First-principles data

| crystal | space group | system | functional | result |
|---|---|---|---|---|
| Cd2Ge2AsP3 | C2 | - | HSE06 | calculated smallest direct gap 1.35 eV |
| VSiO3 | #15 | - | HSE06 | calculated smallest direct gap 3.48 eV; volumetric mass density 4.02 g/cm3; energy above the convex hull of competing phases 30 meV atom⁻¹ |
| Cs3InF6 | #225 | - | HSE06 | calculated smallest direct gap 7.92 eV |
| Y2Te3 | #70 | no spin | r²SCAN+rVV10 | calculated smallest direct gap 0.87 eV |
| InAlO3 | R-3 | - | HSE06 | calculated smallest direct gap 4.54 eV; calculated band gap with SOC 4.33 eV |
| SrYCl5 | #15 | - | HSE06 | calculated smallest direct gap 5.37 eV |
| PbPo | #225 | - | HSE06 | calculated smallest direct gap 0.65 eV; calculated band gap with SOC 0.00 eV |
| pyrochlore Y2Ge2O7 | - | - | HSE06 | calculated smallest direct gap 5.25 eV; calculated band gap with SOC 5.14 eV |
| Ba6PtTi5O18 | #156 | - | HSE06 | calculated smallest direct gap 3.79 eV; volumetric mass density 6.46 g/cm3; energy above the convex hull of competing phases -6 meV atom⁻¹ |
| SnNb2(CP3O12)(PO4)3 | #146 | - | r²SCANh | calculated smallest direct gap 3.71 eV; calculated band gap with SOC 3.67 eV; volumetric mass density 3.28 g/cm3; energy above the convex hull of competing phases 119 meV atom⁻¹ |
| CuGa3As2Se2 | #115 | - | HSE06 | calculated smallest direct gap 1.04 eV |
| KGaSi2O6 | #88 | - | HSE06 | calculated smallest direct gap 6.26 eV |
| NaBS2 | #167 | - | HSE06 | calculated smallest direct gap 3.48 eV |
| Ga4SnO8 | #12 | - | HSE06 | calculated smallest direct gap 4.15 eV |
| Tl2SnO3 | #62 | - | HSE06 | calculated smallest direct gap 1.96 eV; calculated band gap with SOC 1.68 eV |
| ilmenite-type MgSnO3 | - | - | HSE06 | calculated smallest direct gap 4.73 eV |